compound, space group, system, theory, remark, result
C, Fd-3m, "N on C's site next to interstitial H, net spin 1 μB at charge +1 and 0 μB at charge 0", HISS, -, mass-weighted displacement ΔQ between the charge states (+1/0) 0.64 amu^½ Å; largest displacement of an atom between the charge states (+1/0) 0.13 Å
β-Si3N4, No. 176, "Tc-on-Si substitution (Tc(Si)), M_tot = 0 μ_B at q = -3, M_tot = 1 μ_B at q = -4, metastable state at q = -4", hybrid DFT (HSE06), one charge is never the lowest (negative U); an unsure charge correction, mass-weighted displacement ΔQ between the charge states (-3/-4) 2.76 amu^½ Å; largest displacement of an atom between the charge states (-3/-4) 0.27 Å
4H-SiC, P63mc, "interstitial C next to interstitial H, net spin 0 μB at charge +1 and 1 μB at charge 0", hybrid DFT (HSE06), -, mass-weighted displacement ΔQ between the charge states (+1/0) 0.71 amu^½ Å; largest displacement of an atom between the charge states (+1/0) 0.06 Å
cubic BAs, F-43m, "Sc on B's site, net spin 1 μB at charge +1 and 0 μB at charge 0", DD-r2SCAN, it has rearranged away from the named sites, mass-weighted displacement ΔQ between the charge states (+1/0) 4.98 amu^½ Å; largest displacement of an atom between the charge states (+1/0) 0.56 Å